lutetium digermanate (101) [P4$_{1}$2$_{1}$2, no. 92] (terminated by O over O, from the bulk band edges) was studied in DFT-r2SCAN, where its ionization energy equals 7.78 eV.

hexagonal nickel monoselenide (10$\bar{1}$1) [P6$_{3}$/mmc, no. 194] (terminated by a half layer of Ni over Se, from the bulk band edges) was studied in DFT-r2SCAN, where its ionization energy equals 5.21 eV.

NiSi$_{3}$P$_{4}$ (102) [I$\bar{4}$2m, no. 121] (terminated by NiSi$_{3}$P$_{4}$ over NiSi$_{3}$P$_{4}$, from the bulk band edges) was studied in DFT-r2SCAN, where its ionization energy equals 5.15 eV.

Within DFT-r2SCAN, tetragonal strontium zirconium trioxide (110) (terminated by Sr$_{2}$O$_{2}$ over O, from the bulk band edges) is found to have an ionization energy of 4.62 eV.

melilite-type Ca$_{2}$BeSi$_{2}$O$_{7}$ (101) (terminated by O over Ca, 2 O, Si and BeO, from the bulk band edges) was studied in DFT-r2SCAN, where its ionization energy equals 6.84 eV.

GeSi$_{7}$O$_{16}$ (01$\bar{1}$1) [P3$_{1}$21, no. 152] (terminated by 3 O over O, from the bulk band edges) was studied in DFT-HSE06, where its ionization energy equals 9.21 eV.

Sr$_{5}$As$_{4}$ (100) [Cmce, no. 64] (terminated by As over 2 Sr, from the bulk band edges) was studied in r²SCAN+rVV10, where its ionization energy equals 4.63 eV.

Within DFT-HSE06, half-Heusler HfRhSb (111) (terminated by Hf over Rh, from the bulk band edges) is found to have an ionization energy of 3.99 eV.

Within DFT-HSE06, NaYTiO$_{4}$ (011) [Pbcm, no. 57] (terminated by 2 O over Na$_{2}$Y$_{2}$Ti$_{2}$O$_{4}$, from the bulk band edges) is found to have an ionization energy of 5.95 eV.

A (010)-oriented surface of MnFeO(BO$_{3}$) [Pnma, no. 62] (terminated by MnFeO(BO3) over MnFeO(BO3), from the bulk band edges) was studied in r²SCAN+U, where its ionization energy equals 4.43 eV.

Cs$_{2}$Al$_{2}$O(PO$_{4}$)$_{2}$ (001) [P$\bar{1}$, no. 2] (terminated by O over Cs, from the bulk band edges) was studied in DFT-r2SCAN, where its ionization energy equals 6.72 eV.

Within r²SCAN+U, Co$_{2}$P$_{3}$O$_{10}$ (01$\bar{1}$) [P$\bar{1}$, no. 2] (terminated by O over Co$_{2}$O$_{3}$, from the bulk band edges) is found to have an ionization energy of 7.00 eV.

CuInTeS (101) [I2$_{1}$2$_{1}$2$_{1}$, no. 24] (terminated by Cu over Te, from the bulk band edges) was studied in DFT-HSE06, where its ionization energy equals 5.25 eV.

The (001) surface of CuBS2 [P21] (ending in CuS over B, from the bulk band edges) was studied in DFT-HSE06, where its ionization energy equals 5.93 eV.

Cu$_{2}$ZnSiTe$_{3}$S (110) [Cm, no. 8] (terminated by a half layer of Zn over Te, from the bulk band edges) was studied in DFT-HSE06, where its ionization energy equals 5.25 eV.

barium superoxide (010) [P2$_{1}$/c, no. 14] (terminated by O over O and Ba, from the bulk band edges) was studied in DFT-HSE06, where its ionization energy equals 6.33 eV.

Sr$_{2}$RhO$_{3}$ (001) [Immm, no. 71] (terminated by O over Sr, from the bulk band edges) was studied in DFT-HSE06, where its ionization energy equals 3.02 eV.

A (010)-oriented surface of K(H$_{2}$SO$_{4}$)(HSO$_{4}$) [P2$_{1}$/c, no. 14] (terminated by O over a half layer of S$_{2}$O$_{4}$, H, H, O and HO, from the bulk band edges) was studied in DFT-r2SCAN, where its ionization energy equals 8.76 eV.

Within DFT-r2SCAN, wurtzite beryllium telluride (10$\bar{1}$0) [P6$_{3}$mc, no. 186] (terminated by BeTe over BeTe, from the bulk band edges) is found to have an ionization energy of 5.33 eV.

Within DFT-HSE06, Ca$_{2}$ZrSi$_{4}$O$_{12}$ (010) [P2$_{1}$/m, no. 11] (terminated by a half layer of CaO$_{2}$ over Si$_{2}$O, from the bulk band edges) is found to have an ionization energy of 8.51 eV.

Within DFT-r2SCAN, NaBeB$_{3}$O$_{6}$ (010) [Pna2$_{1}$, no. 33] (terminated by O over Be, from the bulk band edges) is found to have an ionization energy of 7.65 eV.

Within DFT-r2SCAN, LiMg$_{2}$RuH$_{7}$ (0001) [P6$_{3}$/mmc, no. 194] (terminated by 3 H over Mg, from the bulk band edges) is found to have an ionization energy of 5.61 eV.

barium hydroxide bromide (101) [Pnma, no. 62] (terminated by Br over H, from the bulk band edges) was studied in DFT-r2SCAN, where its ionization energy equals 6.34 eV.

Within DFT-r2SCAN, YRuO$_{3}$ (010) [Pnma, no. 62] (terminated by YO over O, from the bulk band edges) is found to have an ionization energy of 2.94 eV.

Within DFT-r2SCAN, silver iron disulfide (101) [I$\bar{4}$2d, no. 122] (terminated by a half layer of S over Fe, from the bulk band edges) is found to have an ionization energy of 6.45 eV.

orthorhombic dysprosium ferrite (121) (terminated by O over 2 O, O and O, from the bulk band edges) was studied in r²SCAN+U (remark: 4f levels left out), where its ionization energy equals 6.56 eV.

Within DFT-HSE06, Rb$_{2}$CuBr$_{2}$Cl$_{2}$ (110) [Cmce, no. 64] (terminated by a half layer of Cl over a half layer of Br, a half layer of Rb, a half layer of Cu, a half layer of Rb, a half layer of Br, a half layer of Cl and Cl, from the bulk band edges) is found to have an ionization energy of 7.14 eV.

CaLa$_{2}$O$_{4}$ (101) [Pnma, no. 62] (terminated by LaO over Ca, from the bulk band edges) was studied in DFT-HSE06, where its ionization energy equals 5.28 eV.

Within r²SCAN+rVV10, Ag$_{2}$ZnGeTe$_{4}$ (112) [I$\bar{4}$, no. 82] (terminated by a half layer of Te over 2 Te and Ag$_{2}$ZnGe, from the bulk band edges) is found to have an ionization energy of 5.28 eV.

The (110) surface of Cu2InGaTe2Se2 [C2] (ending in Te over Ga, from the bulk band edges) was studied in DFT-HSE06, where its ionization energy equals 5.28 eV.

GeNF (010) [Cmc2$_{1}$, no. 36] (terminated by F over Ge, from the bulk band edges) was studied in DFT-HSE06, where its ionization energy equals 9.78 eV.

TaVO$_{5}$ (100) [P2$_{1}$/c, no. 14] (terminated by O over V and O, from the bulk band edges) was studied in DFT-HSE06, where its ionization energy equals 9.55 eV.